TlCuPSe3 [P21/c] by harmonic phonons in HSE06 (as a correction to r2SCAN's) -> HSE06 frequency of the softest zone-centre optic mode (negative when imaginary) 4 cm-1, HSE06 highest zone-center phonon frequency without the non-analytical correction 468 cm-1, HSE06-calculated lowest vibrational frequency among modes that double the unit cell (negative for an unstable mode) 3 cm-1, highest HSE06 phonon frequency 474 cm-1
Mg2CdAs2 [I4_1/acd] by harmonic phonons in HSE06 (as a correction to r2SCAN's) -> HSE06 frequency of the softest zone-centre optic mode (negative when imaginary) 46 cm-1, HSE06 highest zone-center phonon frequency without the non-analytical correction 335 cm-1, wavenumber of the largest imaginary mode at the HSE06 level (written as negative, 0 if absent) 0 cm-1, highest HSE06 phonon frequency 335 cm-1, ⟨ωph⟩ (HSE06) 167 cm-1, HSE06 ratio of the top to the bottom of the first phonon gap (1 if gapless) 1.06
La2ZnSnO6 [P2_1/c], element: Sn by harmonic phonons in HSE06 (as a correction to r2SCAN's) -> HSE06 frequency of the softest zone-centre optic mode (negative when imaginary) 80 cm-1, HSE06 highest zone-center phonon frequency without the non-analytical correction 648 cm-1, HSE06-calculated lowest vibrational frequency among modes that double the unit cell (negative for an unstable mode) 61 cm-1, wavenumber of the largest imaginary mode at the HSE06 level (written as negative, 0 if absent) 0 cm-1, highest HSE06 phonon frequency 648 cm-1, ⟨ωph⟩ (HSE06) 297 cm-1
VBO4 [P3121], element: V by harmonic phonons in HSE06 (as a correction to r2SCAN's) -> HSE06 frequency of the softest zone-centre optic mode (negative when imaginary) 47 cm-1, HSE06 highest zone-center phonon frequency without the non-analytical correction 1165 cm-1, HSE06-calculated lowest vibrational frequency among modes that double the unit cell (negative for an unstable mode) 41 cm-1, wavenumber of the largest imaginary mode at the HSE06 level (written as negative, 0 if absent) 0 cm-1, highest HSE06 phonon frequency 1174 cm-1, ⟨ωph⟩ (HSE06) 541 cm-1